Calculated properties

gaseous Sn(O2CH), name: (formato)tin / ωB97M-V without VV10//ωB97X-D3(BJ) (remark: not checked against measurements) / mean static electronic polarisability 9.57 Å^3
gaseous WF3Cl3, name: trichlorotrifluorotungsten / ωB97M-V without VV10//ωB97X-D3(BJ) (remark: not checked against measurements) / mean static electronic polarisability 14.1 Å^3
gaseous Zn(OSiMe3)2, name: bis(trimethylsiloxo)zinc / ωB97M-V without VV10//ωB97X-D3(BJ) (remark: not checked against measurements) / mean static electronic polarisability 22.5 Å^3
gaseous SiH3(NH2), name: aminosilane / ωB97M-V without VV10//ωB97X-D3(BJ) (remark: not checked against measurements) / mean static electronic polarisability 5.69 Å^3
gaseous SnMe2(SiH3), name: dimethyl(silyl)tin / ωB97M-V without VV10//ωB97X-D3(BJ) (remark: not checked against measurements) / mean static electronic polarisability 15.9 Å^3
gaseous SnCl2(NMe2), name: dichloro(dimethylamido)tin / ωB97M-V without VV10//ωB97X-D3(BJ) (remark: not checked against measurements) / mean static electronic polarisability 16.3 Å^3
gaseous CoHCl2, name: dichlorohydridocobalt / ωB97M-V without VV10//ωB97X-D3(BJ) (remark: not checked against measurements) / mean static electronic polarisability 8.96 Å^3
gaseous Ge(hmds), name: (bis(trimethylsilyl)amido)germanium / ωB97M-V without VV10//ωB97X-D3(BJ) (remark: not checked against measurements) / mean static electronic polarisability 24.6 Å^3
gaseous TiCl3(OSiH3), name: trichloro(siloxo)titanium / ωB97M-V without VV10//ωB97X-D3(BJ) (remark: not checked against measurements) / mean static electronic polarisability 16.4 Å^3
gaseous SiH2Br, name: bromosilyl radical / ωB97M-V without VV10//ωB97X-D3(BJ) (remark: not checked against measurements) / mean static electronic polarisability 7.96 Å^3
gaseous TiF4(thf), name: tetrafluoro(tetrahydrofuran)titanium / ωB97M-V without VV10//ωB97X-D3(BJ) (remark: not checked against measurements) / mean static electronic polarisability 12.5 Å^3
gaseous TaF2(NH2), name: amidodifluorotantalum / ωB97M-V without VV10//ωB97X-D3(BJ) (remark: not checked against measurements) / mean static electronic polarisability 9.27 Å^3
gaseous BaI, name: barium monoiodide / ωB97M-V without VV10//ωB97X-D3(BJ) (remark: not checked against measurements) / mean static electronic polarisability 41.5 Å^3
gaseous P(vinyl)3, name: trivinylphosphine / ωB97M-V without VV10//ωB97X-D3(BJ) (remark: not checked against measurements) / mean static electronic polarisability 15.6 Å^3
gaseous AsFBr2, name: dibromofluoroarsine / ωB97M-V without VV10//ωB97X-D3(BJ) (remark: not checked against measurements) / mean static electronic polarisability 11.3 Å^3
gaseous InCl2(OPh), name: dichloro(phenoxo)indium / ωB97M-V without VV10//ωB97X-D3(BJ) (remark: not checked against measurements) / mean static electronic polarisability 20.3 Å^3
gaseous RuS3, name: ruthenium trisulfide / ωB97M-V without VV10//ωB97X-D3(BJ) (remark: not checked against measurements) / mean static electronic polarisability 15.8 Å^3
gaseous Mo(NtBu)2(NH2), name: amidobis(tert-butylimido)molybdenum / ωB97M-V without VV10//ωB97X-D3(BJ) (remark: not checked against measurements) / mean static electronic polarisability 26.3 Å^3
gaseous SiH2(OH)2, name: dihydroxysilane / ωB97M-V without VV10//ωB97X-D3(BJ) (remark: not checked against measurements) / mean static electronic polarisability 5.22 Å^3
gaseous Te(OMe), name: methoxotellurium / ωB97M-V without VV10//ωB97X-D3(BJ) (remark: not checked against measurements) / mean static electronic polarisability 8.71 Å^3
gaseous Pt(CO), name: carbonylplatinum / ωB97M-V without VV10//ωB97X-D3(BJ) (remark: not checked against measurements) / mean static electronic polarisability 7.35 Å^3
gaseous CFClBrI, name: bromochlorofluoroiodomethane / ωB97M-V without VV10//ωB97X-D3(BJ) (remark: not checked against measurements) / mean static electronic polarisability 12.5 Å^3
gaseous C5Me5, name: pentamethylcyclopentadienyl radical / ωB97M-V without VV10//ωB97X-D3(BJ) (remark: not checked against measurements) / mean static electronic polarisability 18.3 Å^3
gaseous GaMe2(GeH3), name: (germyl)dimethylgallium / ωB97M-V without VV10//ωB97X-D3(BJ) (remark: not checked against measurements) / mean static electronic polarisability 13.9 Å^3
gaseous AlCpMe2, name: (cyclopentadienyl)dimethylaluminium / ωB97M-V without VV10//ωB97X-D3(BJ) (remark: not checked against measurements) / mean static electronic polarisability 15.3 Å^3
gaseous RuH2(PF3)3, name: dihydridotris(trifluorophosphine)ruthenium / ωB97M-V without VV10//ωB97X-D3(BJ) (remark: not checked against measurements) / mean static electronic polarisability 16.3 Å^3
gaseous TeOF2, name: difluorooxotellurium / ωB97M-V without VV10//ωB97X-D3(BJ) (remark: not checked against measurements) / mean static electronic polarisability 5.78 Å^3
gaseous SiCl4(NHMe2), name: tetrachloro(dimethylamine)silicon / ωB97M-V without VV10//ωB97X-D3(BJ) (remark: not checked against measurements) / mean static electronic polarisability 16.9 Å^3
gaseous HfCp2(OMe), name: bis(cyclopentadienyl)(methoxo)hafnium / ωB97M-V without VV10//ωB97X-D3(BJ) (remark: not checked against measurements) / mean static electronic polarisability 23.7 Å^3
gaseous GaH(NMe2)2, name: bis(dimethylamido)hydridogallium / ωB97M-V without VV10//ωB97X-D3(BJ) (remark: not checked against measurements) / mean static electronic polarisability 15.1 Å^3
gaseous BMe2(AsH3), name: (arsine)dimethylboron / ωB97M-V without VV10//ωB97X-D3(BJ) (remark: not checked against measurements) / mean static electronic polarisability 13.0 Å^3
gaseous Mn(CO)2, name: dicarbonylmanganese / ωB97M-V without VV10//ωB97X-D3(BJ) (remark: not checked against measurements) / mean static electronic polarisability 13.2 Å^3